Computed values

| compound | symmetry | case | theory | remark | γ_surf [J/m²] |
|---|---|---|---|---|---|
| CoMn₄N₅(112) slab | I4/m | - | DFT-r2SCAN | - | 1.7 |
| CaSn(OH)₂S₂(101̄4) slab | P3̄m1 | - | r²SCAN+rVV10 | - | 0.5 |
| PbSe₃(301) slab | P4̄2₁m | - | r²SCAN+rVV10 | - | 0.3 |
| LaFe₆Pt₂TlSb₂₄(011̄2) slab | R3̄ | spin-restricted | DFT-r2SCAN | may be polar | 1.0 |
| LiCa₃Ni₈O₁₆(302̄) slab | P1 | - | DFT-r2SCAN | perhaps lowered by a distortion | 1.4 |
| LiNb₃O₅F₆(001) slab | C2/c | - | DFT-r2SCAN | may be polar | 0.5 |
| MnCo₄(0001) slab | R3̄m | - | DFT-r2SCAN | - | 2.4 |
| Al₂O(113) slab | Fmmm | - | r²SCAN+rVV10 | - | 0.6 |
| Pb3CdO4 | P-43n | (111) surface | DFT-r2SCAN | perhaps lowered by a distortion | 0.1 |
| Be₂Ga₂O₅(101) slab | Ima2 | - | DFT-PBEsol | may be polar | 1.2 |
| PdCu₃Be₄(001) slab | I4/mmm | - | DFT-r2SCAN | - | 2.0 |
| Ba4Tc6O19 | I23 | (100) surface | DFT-r2SCAN | - | 0.7 |
| Si16C15N | I-43m | (110) surface | DFT-r2SCAN | - | 2.9 |
| WN₂(100) slab | Fd3̄m | - | DFT-r2SCAN | may be polar | 2.2 |
| Cs3H2I | P-3m1 | (01-13) surface | r²SCAN+rVV10 | - | 0.2 |
| sulvanite-type Cu₃TaS₄(310) slab | - | - | DFT-r2SCAN | may be polar | 0.7 |
| DyNbB₄(0001) slab | P6/mmm | - | DFT-PBEsol | - | 2.9 |
| VO₂(110) slab | I4/m | - | DFT-r2SCAN | - | 0.6 |
| ZnGeN₂(010) slab | Pmc2₁ | - | DFT-r2SCAN | - | 1.2 |
| CsFeAlH₆(112̄0) slab | P3̄m1 | spin-restricted | r²SCAN+rVV10 | - | 0.2 |
| Sr₄Ga₈Ge₁₅(101̄4) slab | R3 | - | r²SCAN+rVV10 | perhaps lowered by a distortion | 1.0 |
| ordered Mg₀.₂₅Cd₀.₅Zn₀.₂₅As(111) slab | P2₁ | - | DFT-r2SCAN | - | 0.6 |
| SbI4 | P-43m | (210) surface | r²SCAN+rVV10 | - | 0.1 |
| TlGeTe₂(310) slab | I4/mcm | - | r²SCAN+rVV10 | - | 0.4 |